Calculated properties

1. Co₄NiCu in R3, point defect Rh_Co (next to 6 Co, 3 Cu and 3 Ni), 1 out of 16: HSE06 (remark: doubtful: the cell isn't fully relaxed) ΔE_sub -0.38 eV